Calculations on Zn at the Σ13 (31-40)[0001] STGB in hcp Ru (A = 0.83 nm² per solute) with r²SCAN (remark: not checked against measurements; the host has moments that may be an artifact) yield a surface segregation energy from a substitutional site in bulk Ru, solute left at its as-cleaved site (negative if bound) of -1.72 eV. Calculations on Ta at the Ru/TiN coincidence phase boundary, (0001) plane of Ru against the Ti-terminated (111) plane of TiN (interfacial solute density of one atom per 1.01 nm², 16:13 surface cells in coincidence at 13.9°, TiN side strained by 0.3% and 0.3%) with r²SCAN (remark: not checked against measurements; an idealized interface, with no sites tried inside the TiN; the conductor would break within itself first) yield a ΔE_seg^s, bulk Ru substitutional site → TiN fracture surface (negative if segregation is favored) of 2.81 eV. With r²SCAN, we obtain for Zr at the coincidence interface of Ru(0001) with β-Si3N4(0001) (one solute atom per 1.58 nm², matched at 25:3 surface cells, rotated by 30°, Si3N4 strained by 2.6% and 2.6%) (remark: not checked against measurements; an idealized interface, with no sites tried inside the Si3N4) a free-surface segregation energy of a solute from a substitutional site in bulk Ru to the Ru fracture surface (negative if bound) of -1.56 eV. With r²SCAN, we obtain for Mn at the Ru(0001)/Si-terminated 3C-SiC(111) coincidence interface (interfacial solute density of one atom per 0.76 nm², 4:3 surface cells in coincidence at 30°, SiC side strained by 1.4% and 1.4%) (remark: not checked against measurements; an idealized interface, with no sites tried inside the SiC) a free-surface segregation energy of a solute from a substitutional site in bulk Ru to the Ru fracture surface (negative if bound) of -0.67 eV.